According to golden-rule ionisation rates on PBE orbitals with energies matched to HSE06, doped GaP (1e16 cm⁻³, 1.8 µm thick) has a threshold energy for electron-initiated impact ionization of 3.66 eV.

At the golden-rule ionisation rates on PBE orbitals with energies matched to HSE06 level, an AlAs region 1.04 µm thick with a doping level of 5 × 10¹⁵ cm⁻³ shows a threshold energy for electron-initiated impact ionization of 3.80 eV.

According to golden-rule ionisation rates on PBE orbitals with energies matched to HSE06, an In4AsP3 region 0.8 µm thick with a doping level of 1 × 10¹⁵ cm⁻³ has a threshold energy for electron-initiated impact ionization of 3.53 eV.

At the golden-rule ionisation rates on PBE orbitals with energies matched to HSE06 level, doped Al3InP4 (3e16 cm⁻³, 1.4 µm thick) shows a threshold energy for electron-initiated impact ionization of 3.80 eV.

According to golden-rule ionisation rates on PBE orbitals with energies matched to HSE06, an AlP region 0.7 µm thick with a doping level of 1 × 10¹⁵ cm⁻³ has a threshold energy for electron-initiated impact ionization of 4.06 eV.

According to golden-rule ionisation rates on PBE orbitals with energies matched to HSE06, doped GaIn3P4 (2.2e16 cm⁻³, 1.4 µm thick) has a threshold energy for electron-initiated impact ionization of 3.45 eV.